Simulation summary

Ti2RhAuAl2 (P-6m2), 197Au Mössbauer spectrum by DFT-r2SCAN -> ΔE_Q(Au) 2.65 mm/s, V_zz(Au) 24.9 ×10²¹ V/m², EFG asymmetry parameter η at the Au site 0.05
AuIrMg₅ (P4/mmm), 193Ir Mössbauer resonance by DFT-r2SCAN -> ΔE_Q(Ir) -0.34 mm/s, V_zz(Ir) -2.22 ×10²¹ V/m², EFG asymmetry parameter η at the Ir site 0.00
Ir2PtZn8 (Cmmm), 193Ir Mössbauer spectrum by DFT-r2SCAN -> ΔE_Q(Ir) -1.20 mm/s, V_zz(Ir) -6.88 ×10²¹ V/m², EFG asymmetry parameter η at the Ir site 0.92
K3AuO3 (P21/c), 197Au Mössbauer spectrum by DFT-r2SCAN -> ΔE_Q(Au) 2.39 mm/s, V_zz(Au) 22.1 ×10²¹ V/m², EFG asymmetry parameter η at the Au site 0.36
AuCa₂ (C2/m), 197Au Mössbauer resonance by DFT-r2SCAN -> ΔE_Q(Au) 1.11 mm/s, V_zz(Au) 9.96 ×10²¹ V/m², EFG asymmetry parameter η at the Au site 0.57
IrSc₂Ge₃ (Cm), 193Ir Mössbauer resonance by DFT-r2SCAN -> ΔE_Q(Ir) -1.39 mm/s, V_zz(Ir) -8.96 ×10²¹ V/m², EFG asymmetry parameter η at the Ir site 0.16
AuTlCl₂ (R3̄m), 197Au Mössbauer resonance by r2SCAN+rVV10 -> ΔE_Q(Au) -3.73 mm/s, V_zz(Au) -35.1 ×10²¹ V/m², EFG asymmetry parameter η at the Au site 0.00
AcIrAsO (P4/nmm), 193Ir Mössbauer spectrum by DFT-r2SCAN -> ΔE_Q(Ir) -0.16 mm/s, V_zz(Ir) -1.06 ×10²¹ V/m², EFG asymmetry parameter η at the Ir site 0.00
InIrBaGe (P4/nmm), 193Ir Mössbauer resonance by DFT-r2SCAN -> ΔE_Q(Ir) 1.82 mm/s, V_zz(Ir) 11.8 ×10²¹ V/m², EFG asymmetry parameter η at the Ir site 0.00
Au₄NiMg₂ (I4/mmm), 197Au Mössbauer resonance by DFT-r2SCAN -> ΔE_Q(Au) 2.84 mm/s, V_zz(Au) 23.6 ×10²¹ V/m², EFG asymmetry parameter η at the Au site 0.93
Ac2AuAs2O (C2/m), 197Au Mössbauer spectrum by DFT-r2SCAN -> ΔE_Q(Au) 5.44 mm/s, V_zz(Au) 50.5 ×10²¹ V/m², EFG asymmetry parameter η at the Au site 0.32
CdAu2F8 (P4/mcc), 197Au Mössbauer spectrum by DFT-r2SCAN -> ΔE_Q(Au) -2.43 mm/s, V_zz(Au) -22.9 ×10²¹ V/m², EFG asymmetry parameter η at the Au site 0.14
PtIr₂Rh₆ (C2/m), 193Ir Mössbauer resonance by DFT-r2SCAN -> ΔE_Q(Ir) -0.11 mm/s, V_zz(Ir) -0.69 ×10²¹ V/m², EFG asymmetry parameter η at the Ir site 0.64
Ti2IrGa3 (P63/mmc), 193Ir Mössbauer spectrum by DFT-r2SCAN -> ΔE_Q(Ir) 1.17 mm/s, V_zz(Ir) 7.57 ×10²¹ V/m², EFG asymmetry parameter η at the Ir site 0.06
AuNi₃N (Pmmm), 197Au Mössbauer resonance by DFT-r2SCAN -> ΔE_Q(Au) -0.38 mm/s, V_zz(Au) -3.52 ×10²¹ V/m², EFG asymmetry parameter η at the Au site 0.20
Ga₂Ir₂MgY (P3̄m1), 193Ir Mössbauer resonance by DFT-r2SCAN -> ΔE_Q(Ir) 1.86 mm/s, V_zz(Ir) 12.1 ×10²¹ V/m², EFG asymmetry parameter η at the Ir site 0.00